crystal	case	method	remark	valence-band maximum relative to that of the wurtzite phase, aligned at the anions [eV]	CBO with respect to the wurtzite phase (anion-aligned, positive if higher than in wurtzite) [eV]
layer-ordered Sc-substituted AlN (layered hexagonal, no buckling allowed, 50 cation% Sc in total, all in alternate basal planes)	fully relaxed Al24Sc24N48 supercell	HSE06 on r²SCAN+rVV10 geometries	not checked against measurements	1.39	-0.15